First-principles data

SiP (space group P3̄m1, #164), neutral Si vacancy (VSi), 36-atom cell, P-rich / HSE06+D3(BJ) (remark: doubtful: it includes the strain energy of another functional's geometry) / energy of formation: 3.10 eV
SrZnSi (space group P63/mmc), neutral Sr vacancy, 24-atom cell, from the pure elements / SevenNet-0 (machine-learned potential) / energy of formation: 2.68 eV
Al₆PAs₅ (space group P4̄m2, #115), neutral interstitial Al (Alᵢ), 48-atom cell, from the pure elements / hybrid DFT (HSE06) (remark: doubtful: it includes the strain energy of another functional's geometry) / energy of formation: 4.32 eV
Fe₅Rh (space group P3̄m1, #164), neutral Rh vacancy (VRh), 36-atom cell, Fe-rich / MS0 (remark: doubtful: it includes the strain energy of another functional's geometry) / energy of formation: 2.08 eV
Nb₆WRh (space group Pm3̄, #200), neutral W vacancy (VW), 32-atom cell, from the pure elements / r²SCAN+SOC / energy of formation: 2.83 eV
PtCu (space group I41/amd), neutral Cu vacancy, 32-atom cell, Pt-rich / r²SCAN+D3(BJ)-ATM / energy of formation: 1.19 eV
CsKSb3 (space group Fmmm), neutral Sb interstitial, 30-atom cell, from the pure elements / rVV10 (remark: doubtful: it includes the strain energy of another functional's geometry) / energy of formation: 0.66 eV
CaIrSn (space group P31m, #157), neutral Ir vacancy (VIr) (next to 3 Ca and 6 Sn), 27-atom cell, from the pure elements / AM05 (remark: doubtful: it includes the strain energy of another functional's geometry) / energy of formation: 1.46 eV
Y₆ZrO₁₂ (space group R3̄, #148), neutral O vacancy (VO) (next to 3 Y and 1 Zr), 38-atom cell, from the pure elements / DFT (r2SCAN) / energy of formation: -0.40 eV
BaAg₂AlSe₄ (space group I222, #23), neutral Ag antisite on the Al site (AgAl), 32-atom cell, from the pure elements / SevenNet-l3i5 (machine-learned potential) / energy of formation: 3.55 eV
Ga6AlN7 (space group Cm), neutral N interstitial, 28-atom cell, from the pure elements / DFT (r2SCAN) / energy of formation: 4.62 eV
YSc₃In₂N₆ (space group C2, #5), neutral Sc vacancy (VSc) (site 2 of 3), 36-atom cell, from the pure elements / DFT (PBEsol) / energy of formation: 9.17 eV
TiNb₃CN₃ (space group Pm3̄m, #221), neutral N vacancy (VN), 32-atom cell, from the pure elements / DFT (PBEsol) / energy of formation: 2.12 eV
Ta₄SnC₂As (space group P6̄m2, #187), neutral C vacancy (VC), 32-atom cell, from the pure elements / DFT (r2SCAN) / energy of formation: 1.77 eV
InAl3PAs3 (space group Pmm2), neutral As-on-P antisite, 32-atom cell, from the pure elements / DFT (PBEsol) / energy of formation: 0.21 eV
TaCrP (space group P31m, #157), neutral O interstitial (Oᵢ), 27-atom cell, from the pure elements / DFT (r2SCAN) / energy of formation: -0.66 eV